Computed values

crystal	space group	functional	maximum long-time d-shell magnetic moment in the paramagnetic phase [Bohr magnetons]	max. d-shell μ_inst [Bohr magnetons]
Co3Al4	R3m	PBEsol+DMFT	0.691	1.544